{"compound": "trigonal InGa3TeSe3", "space_group": "P3m1", "method": "r²SCAN+rVV10", "average volume per atom [Å³/atom]": 27.2}
{"compound": "hexagonal ZrVN2", "space_group": "P-6m2", "system": "on the lattice of ZrTiN2", "method": "r²SCAN+rVV10", "mean density of states in a window of roughly ±0.2 eV centred on E_F [states/eV per atom]": 0.636}